Computed values

With r2SCAN+SOC, we obtain for Ba2Au3Zn4Sn in P-4m2 an electronic DOS in a window of about ±0.4 eV centered on the Fermi energy of 0.458 states/eV per atom. Calculations on a neutral Zn vacancy (VZn) (12-fold site) in Zn8Pd4Y in C2/m, #12 (26 atoms per supercell) with HSE03 yield an electronic DOS in a window of about ±0.4 eV centered on the Fermi energy of 0.397 states/eV per atom. With DFT-r2SCAN, we obtain for substitutional N on the O site (NO) (next to 2 Ru) in RuTiBa2O6 in P4/mmm, #123 (1 out of 18) an electronic DOS in a window of about ±0.4 eV centered on the Fermi energy of 0.268 states/eV per atom. With DFT-PBEsol, we obtain for a neutral Ru vacancy (VRu) (next to 6 La and 3 Mg) in RuLaMg in P31m, #157 (27 atoms per supercell) an electronic DOS in a window of about ±0.4 eV centered on the Fermi energy of 0.599 states/eV per atom. Calculations on CoVSi in Pnma, #62 with BLYP yield an electronic DOS in a window of about ±0.4 eV centered on the Fermi energy of 0.739 states/eV per atom. Calculations on a neutral Zn vacancy in Mg2Rh2Zn in P4/mbm (40-atom cell) with DFT-HSE06 yield an electronic DOS in a window of about ±0.4 eV centered on the Fermi energy of 0.392 states/eV per atom. With r2SCAN+rVV10, we obtain for substitutional Au on the Sc site (AuSc) in CrB-type ScSi in Cmcm, #63 (1 out of 14) an electronic DOS in a window of about ±0.4 eV centered on the Fermi energy of 0.473 states/eV per atom. With r2SCAN+rVV10, we obtain for Ni5Si2 in Cccm, #66 an electronic DOS in a window of about ±0.4 eV centered on the Fermi energy of 0.571 states/eV per atom. Calculations on substitutional Zn on the Sc site (ZnSc) in B1 ScS (1 out of 16) with DFT-r2SCAN yield an electronic DOS in a window of about ±0.4 eV centered on the Fermi energy of 0.474 states/eV per atom. With DFT-HSE06, we obtain for Ca3La3Sn4 in Amm2 an electronic DOS in a window of about ±0.4 eV centered on the Fermi energy of 0.453 states/eV per atom. With DFT-PBEsol, we obtain for substitutional Al on the In site (AlIn) (site 1 of 2) in In3Au4Sb in I4/mmm, #139 (1 out of 12) (remark: doubtful) an electronic DOS in a window of about ±0.4 eV centered on the Fermi energy of 0.339 states/eV per atom. With DFT-HSE06, we obtain for Zn substituting for Nb in NbO in Pm-3m (1 in 12) an electronic DOS in a window of about ±0.4 eV centered on the Fermi energy of 0.236 states/eV per atom. With vdW-DF, we obtain for substitutional Li on the Zn site (LiZn) in ordered Mg0.5Zn0.5Sc in Fm-3m, #225 (1 out of 8) an electronic DOS in a window of about ±0.4 eV centered on the Fermi energy of 1.029 states/eV per atom. Calculations on a neutral Pd vacancy (VPd) (site 1 of 2) in Pd3WTi2Ge3 in Amm2, #38 (36 atoms per supercell) with OFR2 yield an electronic DOS in a window of about ±0.4 eV centered on the Fermi energy of 0.727 states/eV per atom. With DFT (LDA), we obtain for a neutral Y antisite on the In site (YIn) in In3Au2PtY3 in P31m, #157 (27 atoms per supercell) an electronic DOS in a window of about ±0.4 eV centered on the Fermi energy of 0.547 states/eV per atom. With DFT-PBEsol, we obtain for AlCu2Rh2Nb3 in Pmm2, #25 an electronic DOS in a window of about ±0.4 eV centered on the Fermi energy of 0.716 states/eV per atom. Calculations on Y2MnNi4P3 in P-4m2 with DFT-HSE06 yield an electronic DOS in a window of about ±0.4 eV centered on the Fermi energy of 0.357 states/eV per atom, a spin polarization near E_F of 0.67 % and a maximum local spin moment of 4.014 μB. With DFT-HSE06, we obtain for Zn3Ni7 in C2/m, #12 an electronic DOS in a window of about ±0.4 eV centered on the Fermi energy of 0.301 states/eV per atom, a spin polarization near E_F of -27.64 % and a maximum local spin moment of 0.869 μB. With DFT-r2SCAN, we obtain for Zr substituting for Ta (next to 12 Mn, 3 Ta and 1 Ti) in TiTa3Mn8 in P3m1 (1 in 9) an electronic DOS in a window of about ±0.4 eV centered on the Fermi energy of 0.822 states/eV per atom, a spin polarization near E_F of 31.86 % and a maximum local spin moment of 1.565 μB. Calculations on substitutional Nb on the Sc site (NbSc) in Al3MoSc2 in R-3m, #166 (1 out of 16) with rev-vdW-DF2 yield an electronic DOS in a window of about ±0.4 eV centered on the Fermi energy of 0.743 states/eV per atom. Calculations on Si substituting for Sb in Pt5SnSb in P4/mmm (1 in 4) with DFT-PBEsol yield an electronic DOS in a window of about ±0.4 eV centered on the Fermi energy of 0.338 states/eV per atom. Calculations on substitutional Ti on the Mn site (TiMn) (site 1 of 2) in Co4Mn3Si in I4/mmm, #139 (1 out of 12) with DFT-PBEsol yield an electronic DOS in a window of about ±0.4 eV centered on the Fermi energy of 0.580 states/eV per atom, a spin polarization near E_F of 78.92 %, a total spin magnetic moment of the cell of 48.97 μB and a maximum local spin moment of 2.945 μB. With DFT-HSE06, we obtain for Sb substituting for As (next to 1 As and 3 Pd) in IrPd3As8 in R-3 (1 in 16) an electronic DOS in a window of about ±0.4 eV centered on the Fermi energy of 0.259 states/eV per atom. Calculations on Mn substituting for Co (site 2 of 3) in FeCo5Pt6 in P4/mmm (20% Mn) with DFT-HSE06 (remark: doubtful: it relaxed to a cell whose proportions differ from the given one's by over 8%) yield an electronic DOS in a window of about ±0.4 eV centered on the Fermi energy of 0.312 states/eV per atom, a spin polarization near E_F of -38.30 %, a total spin magnetic moment of the cell of 18.85 μB and a maximum local spin moment of 4.342 μB.